Computed values

crystal & system & theory & Fe-N(amine) bond order (Wiberg) \\
\hline
[Fe(C$_2$H$_8$N$_2$)$_3$]³⁺(aq) & octahedral, doublet, ligand bound by 6 amine N; ligand, in any protonation state: ethylenediamine & ωB97M-V/SMD//B3LYP-D4 with no outer waters & 0.39 \\